DFT results

r²SCAN run on GaCuPdHf (space group F-43m, no. 216) finished: DOS within ~0.4 eV of EF = 0.349 states/eV per atom
TASK run on InPt4Eu (space group F-43m, no. 216), Ba incorporated on the Eu sublattice (Ba_Eu), 1-in-4 replacement finished: DOS within ~0.4 eV of EF = 1.213 states/eV per atom, spin polarization near the Fermi level = 74.59 %, total magnetic moment per cell = 20.07 Bohr magnetons, largest atomic spin magnetic moment = 6.445 Bohr magnetons